First-principles data

Calculations on Zr on Al's site next to interstitial N in wurtzite AlN in P63mc (charge +1, spin 1/2, about C1 symmetry, nucleus: N with 1 N at 1.34 Å, 2 Al at 1.87 to 1.91 Å and 1 Zr at 2.16 Å, part of the defect, 1.34 Å from the atom with the most spin) with HSE (remark: the sign means little, as η is near 1) yield a C_Q(¹⁴N) of -3.06 MHz and a nuclear quadrupole coupling asymmetry η of 0.98.
Calculations on the B–Be complex (B_N–Be_B) in h-BN (at the measured lattice, charge 0, spin 1/2, about Cs symmetry, nucleus: N with 3 B at 1.41 to 1.46 Å, 2.66 Å from the atom with the most spin, mean of 2 alike) with r2SCAN on HSE06 geometries (remark: the sign means little, as η is near 1) yield a C_Q(¹⁴N) of -0.57 MHz.
Calculations on an Ir interstitial defect in beta-Si3N4 in P63/m (charge +2, spin 1/2, about Ci symmetry, nucleus: N with 3 Si at 1.78 to 1.80 Å and 1 Ir at 2.26 Å, 2.26 Å from the atom with the most spin, mean of 2 alike) with r2SCAN on HSE06 geometries yield a C_Q(¹⁴N) of 0.85 MHz and a net unpaired spin inside the atomic Voronoi polyhedron of 0.001 electrons.
Calculations on the As–Li complex (As_N–Li_Ga) in wurtzite GaN in P63mc (charge -1, spin 1/2, about C3v symmetry, nucleus: N with 3 Ga at 1.89 to 1.90 Å and 1 Li at 1.96 Å, 3.05 Å from the atom with the most spin, mean of 3 alike) with r2SCAN on HSE06 geometries yield a C_Q(¹⁴N) of -1.79 MHz and a net unpaired spin inside the atomic Voronoi polyhedron of 0.098 electrons.
Calculations on N on O's site next to N on O's site in HfO2 in Pca21 (charge +1, spin 1/2, on the O site with 3 Hf at a mean 2.10 Å and the O site with 3 Hf at a mean 2.10 Å, about C1 symmetry, nucleus: N with 1 N at 1.37 Å and 4 Hf at 2.17 to 2.90 Å, part of the defect, 1.37 Å from the atom with the most spin) with HSE (remark: the electron may be partly the host's own; the sign means little, as η is near 1) yield a C_Q(¹⁴N) of -3.52 MHz and a nuclear quadrupole coupling asymmetry η of 0.91.
With r2SCAN on HSE06 geometries, we obtain for the F–F complex (F_O–F_O) in orthorhombic N2 O1 Si2 in Cmc21 (charge -1, spin 1/2, about Cs symmetry, nucleus: N with 3 Si at 1.72 to 1.77 Å, 1.77 Å from the atom with the most spin, mean of 2 alike) (remark: this charge is never the stable one) a C_Q(¹⁴N) of -2.40 MHz and a net unpaired spin inside the atomic Voronoi polyhedron of 0.040 electrons.